First-principles data

commensurately grown Si0.5Ge0.5 on the (001) surface of silicon, Ge atom (bonded to 1 Si at 2.40 Å and 2 Ge at 2.46 to 2.51 Å; 3.5 Å from the defect's centre; 3.2 Å into the Si0.5Ge0.5 from the interface) at a Ge vacancy (charge -2; 0.7 Å into the Si0.5Ge0.5 from the interface) in a stack
functional: PBEsol ΔSCF on HSE06 geometries
remark: atoms' shifts narrowly missed their lab check; one small model of the interface
ΔBE (Ge 2p, same atom, with defect minus without): -0.80 eV
initial-state part of the defect-induced Ge 2p BE shift (same atom, with vs. without the defect): -0.66 eV
final-state (screening) contribution to the Ge 2p binding energy shift relative to the same atom in the defect-free structure: -0.14 eV

hexagonal germanium dioxide, complex of H in an interstitial position and a Ge vacancy, charge -3, atom: Ge with 5 O at 1.78 to 1.92 Å and 1 Ge at 2.69 Å, 1.9 Å from the defect
functional: PBEsol ΔSCF on r2SCAN geometries
remark: such values missed their lab check; an unsure alignment
ΔBE(Ge 2p) vs. defect-free bulk: -2.03 eV

zincblende Si0.5Ge0.5, complex of a Sb dopant on a Si site and a B dopant on a Si site, an ordered alloy, charge 0, atom: Ge with 1 B at 2.12 Å, 2 Si at 2.42 Å and 1 Sb at 2.64 Å, 2.1 Å from the defect
functional: HSE06 ΔSCF on r2SCAN geometries
remark: such values missed their lab check; one k-point can split like atoms by about 0.3 eV
ΔBE(Ge 2p) vs. defect-free bulk: 0.18 eV

Ge(001)–Al2O3 interface, Ge atom (bonded to 1 N at 1.92 Å and 3 Ge at 2.46 to 2.60 Å; bonded to the added N; 1.9 Å into the Ge from the interface) at a Ge dangling bond (backed by three Ge) with N in place of the Ge (charge 0; 1.2 Å into the Ge from the interface) in a stack
functional: HSE06 ΔSCF
remark: atoms' shifts narrowly missed their lab check; one small model of the interface
Ge 2p binding energy shift with respect to the average in the interior of defect-free germanium: 0.50 eV